At the DFT-HSE06 level, the complex formed by a carbon-site vacancy and silicon-site phosphorus in 3C-CSi (space group #216) (in its lowest form at each charge) (remark: not checked against measurements) shows a variation in defect formation energy with Fermi level at the top of the valence band, charge state +2, isotropic volume change of -1.5% of -41 meV, a variation in defect formation energy with Fermi level at the top of the valence band, charge state +2, isotropic volume change of +1.5% of 29 meV, a formation energy shift for q = +2 at E<sub>F</sub> = E<sub>V</sub> under -2% in-plane biaxial strain on (001), energetically preferred orientation of 20 meV, a formation energy shift for q = +2 at E<sub>F</sub> = E<sub>V</sub> under +2% in-plane biaxial strain on (001), energetically preferred orientation of 300 meV, a formation energy at -1% strain under [110] uniaxial stress relative to the unstrained crystal, charge state +2, energetically most favourable orientation, Fermi level at the valence band maximum of 67 meV and a formation energy at +1% strain under [110] uniaxial stress relative to the unstrained crystal, charge state +2, energetically most favourable orientation, Fermi level at the valence band maximum of 43 meV.